Computed values

Q: What does DFT (r2SCAN) give for V_{Cd}× (site 4 of 4) in Mg₃Cd₄S₆Se in Cm, monoclinic (28 atoms per supercell)?
A: The M_tot per cell is 2 μB and the maximum atom-resolved spin moment is 0.437 μB.

Q: What does DFT (r2SCAN) give for ordered Mg₀.₂Zn₀.₁Hg₀.₇S₀.₆Se₀.₄ in C2, monoclinic?
A: The conduction-band effective mass is 0.07 m_e.

Q: What does PET-OMat-S (machine-learned potential) give for the Sc₂S (101̄0) surface in P6₃/mmc, hexagonal (slab thickness = 14.8 Å)?
A: The surface energy γ is 1.14 J/m^2.

Q: What does DSH give for Rb_{Ba} in BaLa₂S₄ in I4̄2d, tetragonal (site fraction 1/4)?
A: The calculated ε(lowest unoccupied) − ε(highest occupied) is 0.000 eV, the M_tot per cell is 1 μB and the maximum atom-resolved spin moment is 0.132 μB.

Q: What does DFT (r2SCAN) give for the Hf₂RuSi₂ (100) surface in P4/mbm, tetragonal (slab thickness = 15.6 Å)?
A: The work function is 4.15 eV.

Q: What does optPBE-vdW give for the (110) surface of Ti2Ru3Ga in P4/mmm (8.6 Å film) (remark: doubtful: it includes the strain energy of another functional's geometry)?
A: The surface energy γ is 2.35 J/m^2.

Task: estimate the hybrid DFT (HSE06) result for ZrPtGa in P6̄2c, hexagonal.
Answer: average DOS within approximately ±0.4 eV of the Fermi level 0.263 states/eV per atom

Q: What does DFT (r2SCAN) give for a neutral Y-on-Tl antisite (site 1 of 2) in YTl2GaI6 in R3 (30-atom cell, from the pure elements)?
A: The defect formation enthalpy ΔH_f is 0.01 eV.

Q: What does DFT (LDA) give for Al substituting for Sn in SnSe in I4/m (1 in 12) (remark: doubtful: it includes the strain energy of another functional's geometry)?
A: The substitution energy is -0.35 eV.

Q: What does DFT (r2SCAN) give for C substituting for Zn in spinel ZnGa2O4 in Fd-3m (1 in 4)?
A: The cell length a is 8.389 Å, the average distance from the impurity site to the 4 nearest atoms is 1.986 Å and the volume change per atom is 2.059 %.

Q: What does hybrid DFT (HSE06) give for Al_{Si} in calcium strontium orthosilicate in P2₁/m, monoclinic (site fraction 1/4)?
A: The cell length a is 5.532 Å, the length of lattice vector b is 5.676 Å, the cell length c is 6.723 Å, the average distance from the impurity site to the 4 nearest atoms is 1.754 Å and the volume change per atom is 2.065 %.

Q: What does TM give for W_{Nb} (site 1 of 2) in Nb₄ZnAlC₂ in P6̄m2, hexagonal (site fraction 1/16)?
A: The average DOS within approximately ±0.4 eV of the Fermi level is 0.451 states/eV per atom.